Calculated properties

Formula & Symmetry & System & Method & Volume [Å³ per atom] \\
\hline
cubic CaCu$_{4}$In & F$\bar{4}$3m & uniaxially strained by -0.75% along [001] & HSE03 & 16 \\